Calculated properties

## an adatom of Se on free-standing monolayer 1T-ZrSe2
r2SCAN+rVV10 results
remark: the carrier is lower when delocalised; one charge is never the lowest in HSE06 (negative U); such values missed their lab check
trap level Et − Ev (+1/+2): -0.26 eV
trap depth Ec − Et (+1/+2): 1.11 eV
position of the +2/+1 defect transition level relative to E_vac: -6.25 eV
trap level Et − Ev (0/+1): -0.44 eV
trap depth Ec − Et (0/+1): 1.28 eV
position of the +1/0 defect transition level relative to E_vac: -6.43 eV